First-principles data

Task: estimate the DD-r2SCAN + one-dimensional multiphonon theory with HSE06 coupling result for Hg on Ti's site in rutile TiO2 (space group P42/mnm) (net spin 1 μB at charge -1 and 0 μB at charge -2) (remark: one charge is never the lowest (negative U); depends on the cell's size; the host also self-traps holes; other routes probably dominate; such values missed their lab check badly, and real capture can be far faster).
Answer: direct non-radiative multiphonon capture cross-section for holes at 300 K, defect initially in charge state -2 1.5e-17 cm²